Calculated properties

| Crystal | System | Functional | Remark | Result |
|---|---|---|---|---|
| GaF3(01-12) slab at its fivefold-coordinated site | ligand transfer F* + SiCl3(CH3) → Cl* + SiFCl2(CH3), which hands Cl to a top Ga atom (originally bonded to 5 F), surface area of 2.01 nm² per cell | ωB97M-V//r²SCAN+rVV10 | not checked against measurements | binding energy of the reactant on the surface before reaction (negative if bound) -0.85 eV; reaction energy to the adsorbed products, referenced to the separated reactants, excluding desorption -1.45 eV |
| bare, siloxane-bridged (0001) surface of α-quartz SiO2 | reaction SiH2(NEt2)2 → SiH2(NEt2)* + NEt2* (dissociative adsorption), in-plane supercell area of 1.44 nm² | HSE06-D3(BJ)//r²SCAN+rVV10 with a ωB97M-V cluster correction | not checked against measurements | reactant Ead (negative for exothermic adsorption) -0.69 eV |
| hydroxylated m-HfO2 ((-111)) with surface densities of 2.3 terminal OH, 2.3 bridging OH and 2.3 H2O per nm² | reaction O-H* + SiH(NMe2)3 → O-SiH(NMe2)2* + HNMe2 (first ligand exchange), A = 1.31 nm² per surface cell | RPBE//r²SCAN+rVV10 | not checked against measurements | pre-reaction adsorption energy, negative when bound 0.65 eV; E_rxn (separated products vs. separated reactants) 0.06 eV; energy of the separated products relative to the separated reactants, at the best site found 0.03 eV; reaction energy to the adsorbed product state, referenced to the separated reactants, before desorption 0.26 eV; energy cost of desorbing the gaseous product from the surface -0.19 eV |
| hydroxylated anatase TiO2(001) with 4.7 terminal OH/nm² | reaction O-H* + AlCl3 → O-AlCl2* + HCl (first ligand exchange), A = 1.28 nm² per surface cell | ωB97M-V//r²SCAN+rVV10 | not checked against measurements | pre-reaction adsorption energy, negative when bound -2.20 eV; E_rxn (separated products vs. separated reactants) -1.65 eV; reaction energy to the adsorbed product state, referenced to the separated reactants, before desorption -1.96 eV; energy cost of desorbing the gaseous product from the surface 0.31 eV |
| H-Ge(111) surface with each top Ge atom singly terminated | etch step (*Ge)3Ge(CH3) + H2O(g) → (*Ge)2Ge(CH3)(OH) + *GeH (H2O breaking the Ge-Ge back bond), simulation cell of 1.25 nm² | r²SCAN+rVV10 | not checked against measurements | initial-state adsorption energy Ead (negative for binding) -0.13 eV; ΔE_rxn from isolated reactants to product 0.96 eV |
| otherwise adsorbate-free AlSb(110) surface | reaction AsH3(g) + Cl* → AsH2* + HCl(g) (exchange with a surface group; the molecule's H atom bonds to the surface group's Cl atom, and the rest of the molecule stays on the surface) at a surface Al atom, next to an H-covered Sb atom, in-plane cell area 1.61 nm² | rev-vdW-DF2//r²SCAN+rVV10 | not checked against measurements | pre-reaction adsorption energy, negative when bound -0.79 eV; E_rxn (separated products vs. separated reactants) 1.17 eV |
| Si(100)-(2×1) slab fully H-capped at the dimers, one H per dimer atom | etch step I(g) → I (on its neighbour Si), with the surface's Si-Si (the named bond) parted, and Si-H formed (the first reaction of I• near the Si-Si dimer bond of (*Si)2(*SiH)SiI), surface area of 1.18 nm² per cell | r²SCAN+rVV10 | not checked against measurements; the gas has taken charge in one state, which semilocal DFT tends to put too low; without the halogen atom's spin-orbit coupling | binding energy of the reactant on the surface before reaction (negative if bound) -0.55 eV |
| clean AlAs(001) c(4×4)β | reaction GaCl3(g) → GaCl2* + Cl* (dissociative adsorption) at the two atoms of one dimer (bare As and bare As), site on the central dimer of its block, 1.28 nm² cell | RPBE//r²SCAN+rVV10 | not checked against measurements | reactant Ead (negative for exothermic adsorption) -0.06 eV; reaction energy ΔEr with respect to the isolated reactants 0.39 eV |
| bare GaN(11-20) | reaction Mg(C5H5)2(g) → MgC5H5* + C5H5* (dissociative adsorption; MgC5H5 goes to the Ga atom and C5H5 to the N atom) at two bonded surface atoms (bare Ga and bare N), A = 1.14 nm² per surface cell | ωB97M-V//r²SCAN+rVV10 | not checked against measurements | pre-reaction adsorption energy, negative when bound -1.51 eV |
| bare GaAs(110) | reaction PH2C(CH3)3(g) → PHC(CH3)3* + H* (dissociative adsorption; PHC(CH3)3 goes to the As atom and H to the Ga atom) at two top atoms that face each other across a trough (bare Ga and bare As), A = 1.35 nm² per surface cell | HSE06-D3(BJ)//r²SCAN+rVV10 | not checked against measurements | pre-reaction adsorption energy, negative when bound -1.42 eV; energy of reaction, from isolated reactants to product -0.44 eV |
| (-111) surface of monoclinic ZrO2, hydroxylated with 4.5 bridging OH per nm² | reaction O-H* + AlMe2(OiPr) → O-AlMe(OiPr)* + CH4 (first ligand exchange), in-plane supercell area of 1.33 nm² | rev-vdW-DF2//r²SCAN+rVV10 | not checked against measurements; includes a rearrangement of the surface | reactant Ead (negative for exothermic adsorption) -2.75 eV |
| α-AlF3(01-12) with one added AlF3 unit | ligand transfer F* + CCl4 → Cl* + CFCl3, which hands Cl to the added Al atom (originally bonded to 5 F), 1.92 nm² cell | HSE06-D3(BJ)//r²SCAN+rVV10 | not checked against measurements | binding energy of the reactant on the surface before reaction (negative if bound) -0.61 eV; reaction energy at infinite separation of both reactants and products 0.04 eV; reaction energy to the adsorbed products, referenced to the separated reactants, excluding desorption 0.76 eV |